{"formula": "trigonal Ge3Si2C", "sg": "P3m1", "case": "(11-20) face, 5.6 Å film", "xc": "PBEsol", "surface energy per unit area [J m-2]": 0.76}
{"formula": "rhombohedral PdGaO2", "sg": "R-3m", "case": "(10-10) face, 8.4 Å film", "xc": "r2SCAN", "surface energy per unit area [J m-2]": 1.91}